r2SCAN gives interstitial N at the Σ7 (321)[-111] symmetric tilt grain boundary in CsCl-type RuAl (1.0 solute atoms per nm²) (remark: not checked against measurements) a ΔE$_{seg}$, most stable site, referenced to the like site in bulk RuAl (negative for binding) of -0.70 eV.